First-principles data

NaBiS₂ (space group P4/mmm, #123) was studied in PBE+D3(BJ), where its volume equals 22 Å³/atom.